DFT-PBE predicts that tin sulfide (SnS2) (Fd-3m, no. 227) (+2.25% (001) biaxial strain) has a D_calc of 4.046 g/cc, an avg. NN distance rNN of 2.583 Å, a minimum first-shell distance around Sn of 2.583 Å, a maximum first-shell bond length around tin of 2.627 Å and an εzz (z normal to the (001) plane) of -2.055 %. When unstrained SnS2 (berndtite, P-3m1) is measured, the density is 4.5 g/cm³ (synthetic).
DFT-PBE gives rutile GeO2 (uniaxial [100] strain of -1.6%) a cell length c of 2.913 Å, a D_calc of 5.972 g/cc, an avg. NN distance rNN of 1.901 Å, a minimum first-shell distance around Ge of 1.901 Å, a maximum first-shell bond length around germanium of 1.940 Å and a mean lateral strain ε_lat of 0.486 %. Experimentally, unstrained GeO2 (rutile, P42/mnm) has a = 4.403, c = 2.866 Å. Experimentally, unstrained GeO2 (tetragonal, P42/mnm) has a density of 6.24 g/cm³.